According to HSE06 (partly with r²SCAN force constants) + T-matrix and Boltzmann transport, Mo_C in diamond (C) (charge -1, 1 unpaired electron, no free-carrier scattering, 1e20 defects/cm³) (remark: the same calculation in r2SCAN missed its lab check on dopants that give free carriers; leaves out scattering by the defect's spin or reorientation; rough, as its electronic state depends on the k-points; the force constants are rough) has a lattice thermal conductivity at 300 K (free paths limited by boundaries to 20 nm) of 62.1 W/(m K), a lattice thermal conductivity at 300 K (free paths limited by boundaries to 100 nm) of 164 W/(m K) and a lattice thermal conductivity at 300 K (free paths limited by boundaries to 1000 nm) of 301 W/(m K).